First-principles data

Q: What does transition-state theory on r2SCAN+rVV10 give for the reaction O-[C3H9Si]* + MoO2Cl2 → O-MoOCl2(O[C3H9Si])* at a full inhibitor layer of (dimethylamino)trimethylsilane (bound by SiMe3(NMe2) + H* → SiC3H9* + C2H7N; 0.7 per nm²) on methyl-terminated amorphous SiO2 with residual OH (2.8 Si-CH3 and 1.4 OH per nm²), a model of SiOCH (1.45 nm² cell, gas at 10 Pa) (remark: not checked against measurements; one patch of a glass that a learned potential made; the product can fall back, so it assumes a further step that takes 1 s; the slab may have a lower form; with estimated vibrations)?
A: The log10 of the net rate per site in s⁻¹ at 250 °C, for this reaction in the absence of competing ones is -12.0, the log10 of the net rate per site in s⁻¹ at 400 °C, for this reaction in the absence of competing ones is -10.7 and the log10 of the net rate per site in s⁻¹ at 550 °C, for this reaction in the absence of competing ones is -11.4.